Calculated properties

HfNbSnS₆ (P3m1) was studied in DFT-PBE, where its density of states within about 0.4 eV of the Fermi level equals 0.241 states/eV per atom. Within DFT (r2SCAN), VNbO₄ (Cmmm) is found to have a density of states within about 0.4 eV of the Fermi level of 0.407 states/eV per atom, a spin polarisation near the Fermi level of 85.95 % and a largest spin moment on one atom of 1.677 μB.